First-principles data

Q: What does ωB97M-V//r²SCAN+rVV10 give for the reaction O-Sn(NMe2)3* + H2O → O-Sn(NMe2)2(OH)* + HNMe2 (co-reactant's ligand exchange; following O-H* + Sn(NMe2)4 → O-Sn(NMe2)3* + HNMe2; the grafted Sn is bonded to one O of the surface) on OH-covered bixbyite In2O3(111), bridging OH site density 3.4 per nm² (surface cell area 1.78 nm²) (remark: not checked against measurements)?
A: The pre-reaction adsorption energy, negative when bound is -0.71 eV, the reaction energy from separated reactants to separated products is -0.12 eV, the reaction energy excluding product desorption (separated reactants to adsorbed products) is -1.51 eV and the product desorption energy is 1.40 eV.

Task: estimate the RPBE//r²SCAN+rVV10 result for the reaction H2 → H* + H* (dissociative adsorption) on pristine Ir(111) surface (surface cell area 1.02 nm²) (remark: not checked against measurements).
Answer: pre-reaction adsorption energy, negative when bound 0.03 eV, overall reaction energy, from the separated reactants to the product -0.47 eV and best-site reaction energy, separated reactants to product (best of the sites found) -0.60 eV